Formula	Space group	Theory	Result
CaLaMnNbO6	Pc	r2SCAN+U	elastic constant (C11) 107 GPa; elastic constant (C12) 52.9 GPa; elastic constant (C13) 115 GPa; elastic constant (C22) 159 GPa; elastic constant (C23) 132 GPa; elastic constant (C33) 204 GPa
C14H20FNOS	P21	r2SCAN+rVV10	elastic constant (C46) 0.8 GPa